Formula & Space group & Case & Functional & Remark & Result \\
\hline
rhombohedral Br1 F6 Na1 & R$\bar{3}$m & - & HSE06 hybrid DFT & doubtful: the cell is unstable against strain in DFT & single-crystal elastic constant C11 -11.40 GPa; single-crystal elastic constant C12 52.26 GPa; single-crystal elastic constant C13 19.75 GPa; single-crystal elastic constant C33 40.76 GPa; single-crystal elastic constant C44 1.55 GPa \\
trigonal In3 Rh4 Y2 & P$\bar{3}$m1 & - & PET-OMat-S (machine-learned potential) & - & single-crystal elastic constant C11 178.3 GPa; single-crystal elastic constant C12 93.90 GPa; single-crystal elastic constant C13 64.79 GPa; single-crystal elastic constant C33 176.9 GPa; single-crystal elastic constant C44 -27.20 GPa \\
trigonal Ag1 Hf2 N3 & P$\bar{3}$m1 & - & DFT (PBEsol) & doubtful: the cell is unstable against strain in DFT & single-crystal elastic constant C11 374.6 GPa; single-crystal elastic constant C12 150.7 GPa; single-crystal elastic constant C13 100.1 GPa; single-crystal elastic constant C33 208.9 GPa; single-crystal elastic constant C44 -46.83 GPa \\
GePb2C2Sn & I-4m2 & - & PET-OMat-S (machine-learned potential) & - & single-crystal elastic constant C11 91.13 GPa; single-crystal elastic constant C12 34.18 GPa; single-crystal elastic constant C13 52.53 GPa; single-crystal elastic constant C33 82.34 GPa; single-crystal elastic constant C44 -9.40 GPa \\
rhombohedral S4 Sb3 & R$\bar{3}$m & - & r2SCAN+rVV10 & doubtful: the cell is unstable against strain in DFT & single-crystal elastic constant C11 24.24 GPa; single-crystal elastic constant C12 102.9 GPa; single-crystal elastic constant C13 26.46 GPa; single-crystal elastic constant C33 33.86 GPa; single-crystal elastic constant C44 2.29 GPa \\
rhombohedral As2 Ca4 Cl1 I1 & R$\bar{3}$m & ordering with R$\bar{3}$m symmetry, 20% of pairs unlike & MACE-MPA-0 (machine-learned potential) & - & single-crystal elastic constant C11 54.73 GPa; single-crystal elastic constant C12 37.11 GPa; single-crystal elastic constant C13 13.46 GPa; single-crystal elastic constant C33 36.03 GPa; single-crystal elastic constant C44 10.79 GPa; maximum zone-centre phonon frequency ω$_{max}$ of the modelled cell 264.6 1/cm \\
Cs3AlF6 & I4/m & - & PET-MAD-S 1.6 (machine-learned potential) & - & single-crystal elastic constant C11 54.76 GPa; single-crystal elastic constant C12 37.78 GPa; single-crystal elastic constant C13 22.57 GPa; single-crystal elastic constant C33 69.78 GPa; single-crystal elastic constant C44 -2.80 GPa \\
rhombohedral F6 Sn1 Sr1 & R$\bar{3}$m & - & MACE-MPA-0 (machine-learned potential) & doubtful: the cell is unstable against strain in DFT & single-crystal elastic constant C11 35.16 GPa; single-crystal elastic constant C12 72.03 GPa; single-crystal elastic constant C13 29.34 GPa; single-crystal elastic constant C33 100.9 GPa; single-crystal elastic constant C44 9.93 GPa \\
tetragonal Cd1 Pb1 Se2 & I$\bar{4}$2d & - & PET-MAD-S 1.6 (machine-learned potential) & doubtful: the cell is unstable against strain in DFT & single-crystal elastic constant C11 49.75 GPa; single-crystal elastic constant C12 38.90 GPa; single-crystal elastic constant C13 36.65 GPa; single-crystal elastic constant C33 34.71 GPa; single-crystal elastic constant C44 -1.61 GPa \\
Cs2ScAgH6 & Fm-3m & - & PET-MAD-S 1.6 (machine-learned potential) & - & single-crystal elastic constant C11 2.11 GPa; single-crystal elastic constant C12 43.87 GPa; single-crystal elastic constant C44 26.89 GPa \\
rhombohedral Bi1 Fe1 Nb1 O6 Sr1 & R3 & - & r2SCAN meta-GGA & doubtful: the cell is unstable against strain in DFT & single-crystal elastic constant C11 155.5 GPa; single-crystal elastic constant C12 143.6 GPa; single-crystal elastic constant C13 48.75 GPa; single-crystal elastic constant C33 139.2 GPa; single-crystal elastic constant C44 11.68 GPa \\
tetragonal Mo1 N5 Ti4 & I4/mmm & - & GFN1-xTB (tight binding) & - & single-crystal elastic constant C11 306.2 GPa; single-crystal elastic constant C12 191.4 GPa; single-crystal elastic constant C13 143.0 GPa; single-crystal elastic constant C33 339.7 GPa; single-crystal elastic constant C44 -103.5 GPa \\
rhombohedral C1 Te2 & R$\bar{3}$m & - & DFT-LDA & - & single-crystal elastic constant C11 13.61 GPa; single-crystal elastic constant C12 11.50 GPa; single-crystal elastic constant C13 0.35 GPa; single-crystal elastic constant C33 57.71 GPa; single-crystal elastic constant C44 2.15 GPa \\
RuCu3Al & I4mm & - & SevenNet-l3i5 (machine-learned potential) & doubtful: the cell is unstable against strain in DFT & single-crystal elastic constant C11 120.7 GPa; single-crystal elastic constant C12 147.3 GPa; single-crystal elastic constant C13 142.9 GPa; single-crystal elastic constant C33 191.2 GPa; single-crystal elastic constant C44 69.54 GPa \\
trigonal Al2 Bi1 La1 O6 & P$\bar{3}$m1 & - & MACE-MPA-0 (machine-learned potential) & - & single-crystal elastic constant C11 112.6 GPa; single-crystal elastic constant C12 171.7 GPa; single-crystal elastic constant C13 140.2 GPa; single-crystal elastic constant C33 279.6 GPa; single-crystal elastic constant C44 106.1 GPa \\
AgCu2Al4 & R-3m & on the lattice of AgCu2Sn4 & PET-OMat-S (machine-learned potential) & - & single-crystal elastic constant C11 47.37 GPa; single-crystal elastic constant C12 -4.06 GPa; single-crystal elastic constant C13 -10.33 GPa; single-crystal elastic constant C33 43.74 GPa; single-crystal elastic constant C44 -10.08 GPa \\
tetragonal Cs3 F6 Ga1 & I4/mmm & - & SevenNet-l3i5+D3(BJ) (machine-learned potential) & - & single-crystal elastic constant C11 38.38 GPa; single-crystal elastic constant C12 6.80 GPa; single-crystal elastic constant C13 24.13 GPa; single-crystal elastic constant C33 65.82 GPa; single-crystal elastic constant C44 7.35 GPa \\
rhombohedral Al3 Co3 Pt2 & R$\bar{3}$m & - & MACE-MPA-0 (machine-learned potential) & - & single-crystal elastic constant C11 291.4 GPa; single-crystal elastic constant C12 177.1 GPa; single-crystal elastic constant C13 111.5 GPa; single-crystal elastic constant C33 289.2 GPa; single-crystal elastic constant C44 4.06 GPa \\
trigonal Mo1 Ti5 & P$\bar{3}$m1 & - & r2SCAN meta-GGA & doubtful: the cell is unstable against strain in DFT & single-crystal elastic constant C11 4.35 GPa; single-crystal elastic constant C12 277.6 GPa; single-crystal elastic constant C13 110.3 GPa; single-crystal elastic constant C33 186.7 GPa; single-crystal elastic constant C44 -7.30 GPa \\
Nb7Mo & I4/mmm & - & HSE06 hybrid DFT & doubtful: the k-mesh, or the interpolation on it, may be too coarse & single-crystal elastic constant C11 196.5 GPa; single-crystal elastic constant C12 232.4 GPa; single-crystal elastic constant C44 -7.55 GPa \\
tetragonal Ca1 Se2 Zn1 & I$\bar{4}$2d & - & MACE-MPA-0 (machine-learned potential) & doubtful: it relaxed to a cell whose proportions differ from the given one's by over 8% & single-crystal elastic constant C11 90.06 GPa; single-crystal elastic constant C12 41.07 GPa; single-crystal elastic constant C13 32.32 GPa; single-crystal elastic constant C33 22.68 GPa; single-crystal elastic constant C44 14.07 GPa \\
CsBaP & F-43m & - & PET-OMAD-S (machine-learned potential) & - & single-crystal elastic constant C11 36.94 GPa; single-crystal elastic constant C12 16.01 GPa; single-crystal elastic constant C44 -3.02 GPa \\
tetragonal Br1 F2 I3 Rb2 & I4mm & - & PET-MAD-S 1.6 (machine-learned potential) & - & single-crystal elastic constant C11 19.57 GPa; single-crystal elastic constant C12 12.80 GPa; single-crystal elastic constant C13 6.94 GPa; single-crystal elastic constant C33 74.26 GPa; single-crystal elastic constant C44 -1.62 GPa \\
tetragonal Al2 Mo1 & I4/mmm & keeping the CoAl$_2$ lattice & PET-OMat-S (machine-learned potential) & - & single-crystal elastic constant C11 212.8 GPa; single-crystal elastic constant C12 348.8 GPa; single-crystal elastic constant C13 223.2 GPa; single-crystal elastic constant C33 364.0 GPa; single-crystal elastic constant C44 156.2 GPa \\
TiTaNiGa5 & P4/mmm & on the lattice of TiTaNiAl5 & SevenNet-0 (machine-learned potential) & - & single-crystal elastic constant C11 147.5 GPa; single-crystal elastic constant C12 163.5 GPa; single-crystal elastic constant C13 99.76 GPa; single-crystal elastic constant C33 172.7 GPa; single-crystal elastic constant C44 0.77 GPa \\
tetragonal Cl5 Mn1 Na3 & I4/mcm & - & r2SCAN meta-GGA & doubtful: the cell is unstable against strain in DFT & single-crystal elastic constant C11 26.38 GPa; single-crystal elastic constant C12 12.83 GPa; single-crystal elastic constant C13 12.97 GPa; single-crystal elastic constant C33 23.07 GPa; single-crystal elastic constant C44 -9.94 GPa \\
tetragonal Al4 W5 & I4/mmm & - & r2SCAN meta-GGA & doubtful: the cell is unstable against strain in DFT & single-crystal elastic constant C11 187.9 GPa; single-crystal elastic constant C12 256.1 GPa; single-crystal elastic constant C13 167.6 GPa; single-crystal elastic constant C33 297.5 GPa; single-crystal elastic constant C44 141.9 GPa \\
tetragonal Co1 Pd1 Sn1 & P4/nmm & - & MACE-MPA-0 (machine-learned potential) & - & single-crystal elastic constant C11 87.43 GPa; single-crystal elastic constant C12 50.22 GPa; single-crystal elastic constant C13 258.9 GPa; single-crystal elastic constant C33 -160.2 GPa; single-crystal elastic constant C44 -70.77 GPa \\
cubic Al1 Co1 Cu1 Ti1 & F$\bar{4}$3m & - & EAM (force field) & - & single-crystal elastic constant C11 93.64 GPa; single-crystal elastic constant C12 104.9 GPa; single-crystal elastic constant C44 62.58 GPa \\
tetragonal Ag1 F6 Ta1 & P4$_2$/mcm & - & DFT (PBEsol) & - & single-crystal elastic constant C11 50.98 GPa; single-crystal elastic constant C12 32.12 GPa; single-crystal elastic constant C13 27.43 GPa; single-crystal elastic constant C33 46.30 GPa; single-crystal elastic constant C44 -2.74 GPa \\
PbZn2S3 & P3m1 & - & MACE-MPA-0 (machine-learned potential) & - & single-crystal elastic constant C11 69.70 GPa; single-crystal elastic constant C12 40.80 GPa; single-crystal elastic constant C13 24.83 GPa; single-crystal elastic constant C33 96.48 GPa; single-crystal elastic constant C44 -19.32 GPa \\
tetragonal Al4 Cu1 Rh2 & I4/mmm & - & PET-OMat-S (machine-learned potential) & doubtful: the cell is unstable against strain in DFT & single-crystal elastic constant C11 109.5 GPa; single-crystal elastic constant C12 173.9 GPa; single-crystal elastic constant C13 73.23 GPa; single-crystal elastic constant C33 235.3 GPa; single-crystal elastic constant C44 75.12 GPa \\